{"compound": "InGaSbP", "space_group": "Cm", "method": "HSE06 hybrid DFT", "remark": "doubtful: it includes the strain energy of another functional's geometry", "ΔE_mix vs. P3m1 InGaSb2 and P3m1 InGaP2 [meV/atom]": 6.628}